Computed values

When ordered In₀.₇₅Ga₀.₂₅S (space group Cm, No. 8) is calculated with HSE06+D3(BJ), the theoretical energy gap is 1.75 eV.

We ran PET-OMAD-S+D3(BJ) (machine-learned potential) on N₁₂P₆SZn₄ (space group I4̄3m, No. 217) (under uniaxial strain of -1.5% in the [111] direction) and found that its average volume per atom is 11.6 A^3/atom.